A surface Ta atom (bonded to 10 Ta, and to W and 2 Cl of the adsorbate; level with the adsorbate-free surface's top heavy atom; one of 4 alike) beside the adsorbed product of the step WCl5 → WCl4* + Cl* on pristine Ta(110) (surface coverage 0.81 nm⁻²) was studied in r2SCAN+rVV10 (remark: the product may have lower forms), where its minimum bond distance r_min(Ta–Ta) equals 2.75 Å, its Ta-Ta bond length (max) equals 3.50 Å, its r(Ta_surf–W_ads) equals 2.59 Å, its d_min(Ta_surf–Cl_ads) equals 2.75 Å and its d_max(Ta–Cl_ads) equals 2.80 Å.